interstitial atom of C sitting inside the free-standing InSe monolayer | dielectric-dependent range-separated hybrid r2SCAN (remark: such values missed their lab check) | transition level above valence band (-1/-2): 3.04 eV | transition level below conduction band (-1/-2): 0.14 eV | transition level relative to the vacuum level (-1/-2): -3.91 eV
amorphous InGaZnO4 with a low mass density of 4.75 g cm⁻³, O atom (bonded to 2 In and 1 Zn at 1.97 to 2.15 Å), non-defective cell, melt-quench realization 3 | LAK on r2SCAN geometries (remark: such values missed their lab check; a learned potential made the glass) | quadrupole coupling C_Q of ¹⁷O: 5.96 MHz
Ru(EtCp)2 adsorbed on Ge(100)-(2×1), with one Cl on each dimer atom, coverage 0.78 per nm², intact | r2SCAN+rVV10 (remark: the gap nearly closes, so it's sensitive to the cell and method) | net Bader charge on the adsorbate: 0.10 e | vacuum level shift on adsorption: -0.40 eV
aqueous oxidation of the Si-H bond of Si(SiH3)(CH3)(OH)-H (a cluster model of silicon with carbon) by HO2⁻, reactants plus 3 explicit H2O, etchant conc. 1 M, multistep oxidative route | PBE0-D3(BJ)/SMD//B3LYP-D4 (remark: this method missed its lab check) | Gibbs energy of the reactant complex relative to the separated reactants (25 °C): -9.3 kJ/mol | Gibbs energy of the intermediate relative to the separated reactants (adduct, 25 °C): 18.9 kJ/mol | Gibbs energy of the second transition state relative to the separated reactants (H-O forms, Si-H breaks, O-O breaks and H transfer, 25 °C): 50.3 kJ/mol | Gibbs energy of the product complex relative to the separated reactants (25 °C): -437.0 kJ/mol
gaseous MoCpCl(CO)3, name: tricarbonylchloro(cyclopentadienyl)molybdenum | ωB97M-V//ωB97X-D3(BJ) | change in the cation's energy on relaxing from the neutral's geometry: -0.55 eV | change in the anion's energy on relaxing from the neutral's geometry: -0.85 eV
α-Ga2O3, Co interstitial | r2SCAN with HSE06 band edges (remark: a lower state may be missing; such peaks were too low in GaN) | emission peak if radiative (hole capture at charge +1): 2.41 eV
free-standing 2H-MoTe2 monolayer with Ti at the Te site | rev-vdW-DF2 (remark: such values missed their lab check) | transition level above valence band (+1/0): -0.09 eV | transition level below conduction band (+1/0): 1.20 eV | transition level relative to the vacuum level (+1/0): -5.17 eV
amorphous ternary oxide containing indium and zinc in a mole ratio of 1 to 3, O atom (bonded to 2 In and 2 Zn; 2.88 Å from the defect) at an O vacancy holding one H (charge +1; as H on metal; the missing O was bonded to 2 In and 2 Zn; nearest metals Zn at 1.8 Å, In at 2.2 Å, In at 2.4 Å, Zn at 2.6 Å and Zn at 3.0 Å) | r²SCAN (remark: not checked against measurements; a learned potential made the glass; without the cell's charged background, about 0.2 eV higher per unit of positive charge; with the core hole its sign may differ) | initial-state O 1s binding-energy shift (relative to its element's mean in the defect-free film): 0.14 eV | initial-state O 1s binding-energy shift (relative to the same atom without the defect): 0.05 eV
Si (Fd-3m), Si-site In impurity at the 90-degree Shockley partial dislocation, Burgers vector 1/6⟨112⟩, line along ⟨110⟩, glide plane (111), core structure: glide set, with the single-period reconstruction, one defect per 15.4 Å of line | HSE06 on r2SCAN geometries (remark: the same calculation in r2SCAN missed its lab check) | binding energy to the dislocation (positive if they attract, charge -1): 0.74 eV | binding energy to the dislocation (positive if they attract, charge 0): 0.77 eV
Ru (P63/mmc), free-standing 1.07 nm thick (0001) film, 5 atomic layers, with 7.9 Cl atoms/nm² adsorbed in an ordered layer on the top face, 300 K, current along [11-20] | r²SCAN (remark: not checked against measurements; the adsorbed atoms are so close that they probably repel and overlap) | ballistic conductance per width (Fermi level shifted by -0.2 eV): 17.4 G₀/nm | ballistic conductance per width (Fermi level shifted by -0.1 eV): 18.1 G₀/nm | ballistic conductance per width (Fermi level shifted by +0.1 eV): 19.0 G₀/nm | ballistic conductance per width (Fermi level shifted by +0.2 eV): 19.5 G₀/nm
bare RuAl(110) surface, surface Ru atom (bonded to 6 Al and 4 Ru, and to O and N of the adsorbate; 0.1 Å above the adsorbate-free surface's top heavy atom) beside intact adsorbed Co(CO)3(NO), areal coverage of 1.00 per square nanometer | RPBE ΔSCF on r2SCAN+rVV10 geometries (remark: its lab check passed, but had no case like this; its calibration, in a metal, may not carry over; at best metastable, as a reacted form is lower) | core-level Ru 3d5/2 binding energy (from the Fermi level, calibrated to one measured line): 279.14 eV
gas-phase dissociative electron attachment e⁻ + Ga(EtCp)Me → GaMe + EtCp⁻ | PBE0-D3(BJ)//ωB97X-D3(BJ) (remark: not checked against measurements) | thermochemical threshold energy at 0 K: -0.37 eV
single adsorbed Cu atom on Cu(111) surface-alloyed with Co to 25% of the top layer | GGA-PBEsol (remark: the program warned about an electronic state; the added element's arrangement is assumed) | distance to the nearest Co atom (at its lowest site): 2.28 Å | height above the clean surface's outermost atom (at its lowest site): 1.78 Å | Bader charge (at its lowest site): 0.04 e | magnitude of its Hirshfeld spin moment (at its lowest site): 0.03 μB
Co(0001) at a terrace loading of 4.8 F/nm², etch step *CoF + *F → CoF2(g) (the Co is an adatom, and takes F from the terrace), 0.84 nm² slab cell | r2SCAN+rVV10 | zero-point correction to the activation barrier (from the start of the path): -0.03 eV
pristine Al-terminated (111) surface of CsCl-type NiAl, simulation cell covering 128 Å² of surface | r²SCAN (remark: not checked against measurements) | fraction of reflected electrons that keep their in-plane wavevector: 1 | fraction of electrons reflected into another band: 0.09
bare C54-phase TiSi2(001), reaction MoO2Cl2 → MoOCl2* + O* at a full inhibitor layer of pyridine (bound by pyridine → C5H4N* + H*; 3.8 per nm²), 1.57 nm² supercell, gas pressure 10 Pa | transition-state theory on optB88-vdW//r2SCAN+rVV10 (remark: not checked against measurements; a lower path may exist; from a constrained structure, not a true saddle; the adsorbed precursor is ionized, so this holds only at about one per cell; the rate leaves out the wait in a deeper state, so may be far too fast; the slab has a lower form; the top may be a constrained point on the way into the layer; with estimated vibrations) | Arrhenius activation energy of the reaction from the adsorbed state (400 °C): 0.33 eV | log10 of the rate constant of the reaction from the adsorbed state in s⁻¹ (400 °C): 9.7 | log10 of the forward rate per site in s⁻¹, ignoring the reverse reaction (400 °C): 4.2
amorphous ternary oxide containing indium and zinc in a mole ratio of 2 to 1, Zn atom (neighbours O at 1.99, 2.02 and 2.04 Å; H at 1.62 Å; nearest metal In at 2.90 Å; 1.62 Å from the defect) at an O vacancy holding one H (charge +1; as H on metal; the missing O was bonded to 3 In and 1 Zn; nearest metals Zn at 1.8 Å, In at 2.1 Å, In at 2.3 Å, In at 2.6 Å and In at 3.4 Å) | r²SCAN (remark: not checked against measurements; a learned potential made the glass; without the cell's charged background, about 0.2 eV higher per unit of positive charge; with the core hole its sign may differ) | initial-state Zn 1s binding-energy shift (relative to its element's mean in the defect-free film): 0.65 eV | initial-state Zn 1s binding-energy shift (relative to the same atom without the defect): 0.48 eV
clean Pt(111) surface, trimethoxy(propyl)silane adsorbed, 1.07 nm² supercell, gas pressure 10 Pa | transition-state theory on r2SCAN+rVV10 (remark: its electronic state is in doubt) | log10 of the equilibrium fractional coverage by the intact molecule, ignoring reactions (250 °C): -1.7
non-crystalline Al2O3 with 7.2 surface OH groups per square nanometer, reaction Ru(tmm)(CO)3 → Ru(tmm)(CO)2* + CO (Ru(tmm)(CO)3 = tricarbonyl(trimethylenemethane)ruthenium) at a full inhibitor layer of acetic acid (bound by AcOH + OH* → C2H3O2* + H2O; 5.4 per nm²), in-plane cell area 1.11 nm² | rev-vdW-DF2//r2SCAN+rVV10 (remark: not checked against measurements; a surface atom is drawn up, over an unknown barrier; one patch of a glass that a learned potential made; the reference layer relaxed to a lower form; the slab has a lower form) | reaction energy (from the separated reactants to the adsorbed products): 1.94 eV | reaction energy (from the separated reactants to the separated products): 2.10 eV
AlMe2(OiPr) adsorbed on bare W(110), coverage 0.88 × 10¹⁴ cm⁻², molecular state | r2SCAN+rVV10 (remark: at best metastable, as a reacted form is lower in r2SCAN+rVV10) | net Bader charge on the adsorbate: 0.01 e | work function change on adsorption: -0.86 eV
N on O's site in amorphous Ga-Zn oxide (Ga:Zn = 2:1), at an O site originally bonded to Ga at 1.84 Å, Ga at 1.86 Å, Ga at 1.87 Å | HSE06 (remark: a learned potential made the glass; not checked against measurements, and a related check on crystals missed; a single hole may be bound too weakly; one site in one model) | effective correlation energy U: -0.18 eV
amorphous mixed oxide of indium, gallium and zinc in the atomic proportions 1:2:1, 13 O atoms (those within 4 Å of the defect) at an O vacancy (charge 0; the missing O was bonded to 1 In, 2 Ga and 1 Zn; nearest metals Ga at 1.6 Å, In at 1.7 Å, Ga at 2.5 Å, Zn at 2.6 Å and In at 3.8 Å) | r²SCAN (remark: not checked against measurements; a learned potential made the glass) | mean initial-state O 1s binding-energy shift (relative to the same atoms without the defect): 0.00 eV
Si–O bond cleavage in Si(OH)3-OAl(OH)2(H2O) (aluminum silicate cluster model) by HF in aqueous solution, microsolvated by 3 extra waters, 1 mol/L etchant, associative route | LC-ωPBE-D3(BJ)/SMD//B3LYP-D4 (remark: this method missed its lab check; includes the metal's uptake of water; the metal may hold too few waters; forms with a further bridge, which can be much lower, were left out) | Gibbs energy of the reactant complex relative to the separated reactants (25 °C): -18.2 kJ/mol | Gibbs energy of the first transition state relative to the separated reactants (Si-F forms and 2 H transfers, 25 °C): 43.6 kJ/mol | Gibbs energy of the first intermediate relative to the separated reactants (adduct, 25 °C): 34.9 kJ/mol | Gibbs energy of the second intermediate relative to the separated reactants (adduct, 25 °C): 15.5 kJ/mol | Gibbs energy of the third transition state relative to the separated reactants (H transfer, 25 °C): 27.7 kJ/mol | Gibbs energy of the third intermediate relative to the separated reactants (adduct, 25 °C): 24.3 kJ/mol
Cu2O(100) surface bearing 5.6 bridging OH groups per nm², representing the native oxide of copper, reaction butanal → butanal* (bound by its C and its O), in-plane cell area 1.43 nm² | r2SCAN+rVV10 (remark: this method missed its lab check on barriers) | activation barrier (from the adsorbed state): 0.78 eV | transition-state energy (relative to the separated reactants): 0.03 eV